Calculated properties

TaTiSi2P2 (P4mm) was studied in PET-OMAD-S (machine-learned potential), where its lowest optical phonon at the zone centre (negative if imaginary) equals 142.9 cm⁻¹.